Simulation summary

We ran r²SCAN on r²SCAN+rVV10 geometries on a surface Ru atom (bonded to O and 9 Ru, and to C of the adsorbate; 1.0 Å below the adsorbate-free surface's top heavy atom; one of 2 alike) beside the adsorbed product of the step ZnEt2 → ZnEt* + Et* on Ru(0001)-(2×2) with 0.25 ML of O in hcp sites (coverage 0.99 per nm²) (remark: the product may have lower forms) and found that its Bader charge on Ru in the ground state is 0.32 e, its final-state Bader charge of Ru, including the core-hole charge is -0.01 e and its initial-state ΔBE(Ru 3d5/2) range across like atoms (max − min) is 0.06 eV.